Computed values

| Crystal | Space group | System | Method | Remark | Result |
|---|---|---|---|---|---|
| SrCu2O3 | Cmmm | Cu 2p core level, reference: copper, in space group 225 | DFT-r2SCAN | Divalent Cu's line probably comes out about 2 eV too low, so even the shift's sign may be wrong | binding energy relative to the valence band maximum 931.62 eV; core-level binding energy shift -1.08 eV; final-state screening contribution to the chemical shift -0.91 eV |
| CuMnO2 | C2/m | Mn 2p core level, reference: ferromagnetic MnP, in space group 62 | DFT-r2SCAN | - | binding energy relative to the valence band maximum 639.72 eV; core-level binding energy shift 1.02 eV; final-state screening contribution to the chemical shift 1.04 eV |
| SrCuO2 | Cmcm | XPS Cu 2p signal, reference: copper, in space group 225 | DFT-r2SCAN | Divalent Cu's line probably comes out about 2 eV too low, so even the shift's sign may be wrong | binding energy relative to the valence band maximum 931.77 eV; core-level binding energy shift -0.93 eV; final-state screening contribution to the chemical shift -0.98 eV |
| Cu2V2O7 | Fdd2 | Cu 2p core level, reference: copper, in space group 225 | DFT-r2SCAN | Divalent Cu's line probably comes out about 2 eV too low, so even the shift's sign may be wrong | binding energy relative to the valence band maximum 930.72 eV; core-level binding energy shift -1.98 eV; final-state screening contribution to the chemical shift -1.20 eV |
| CsCrCl3 | C2/c | XPS Cr 2p signal, reference: chromium, in space group 229 | DFT-r2SCAN | - | binding energy relative to the valence band maximum 572.70 eV |
| Ca3Cu2O5 | Immm | XPS Cu 2p signal, reference: copper, in space group 225 | DFT-r2SCAN | Divalent Cu's line probably comes out about 2 eV too low, so even the shift's sign may be wrong | binding energy relative to the valence band maximum 931.89 eV; core-level binding energy shift -0.81 eV; final-state screening contribution to the chemical shift -0.91 eV |
| Gd2O3 | Ia-3 | XPS Gd 3d5/2 signal | DFT-HSE06 | - | binding energy relative to the valence band maximum 1179.36 eV |
| CuSiO3 | Pmma | XPS Cu 2p signal, reference: copper, in space group 225 | DFT-r2SCAN | Divalent Cu's line probably comes out about 2 eV too low, so even the shift's sign may be wrong | binding energy relative to the valence band maximum 930.92 eV; core-level binding energy shift -1.78 eV; final-state screening contribution to the chemical shift -1.08 eV |